1. ordered Mg$_{0.25}$Cd$_{0.5}$Hg$_{0.25}$Te in R3m, (11-20) surface, 6.9-Å-thick slab: PBEsol E$_{surf}$ 0.3 J m-2
2. Ir$_2$LaGeP in Cmme, Si incorporated on the Ge sublattice (Si$_{\mathrm{Ge}}$), 1 of 6 replaced: r2SCAN N(E) within ~0.4 eV of E$_F$ 0.486 states/eV per atom
3. 4H-Ge in P63/mmc, Li substituting for Ge (site 1 of 2), 1 in 32: rev-vdW-DF2 (remark: doubtful: it includes the strain energy of another functional's geometry) substitutional energy 1.0 eV
4. Ni$_5$Pt$_7$ in P2/m, neutral vacant Ni site (Va$_{\mathrm{Ni}}$) (next to 6 Ni and 6 Pt), calculated in a cell of 24 atoms: HSE06 (remark: doubtful: the cells may be in different spin or electronic states, so their differences needn't come from the stated change) N(E) within ~0.4 eV of E$_F$ 0.413 states/eV per atom, electron spin polarization in an energy window around E$_F$ -16.81 %, total spin magnetic moment of the cell 14.91 Bohr magnetons, largest single-site spin moment (m$_{max}$) 1.416 Bohr magnetons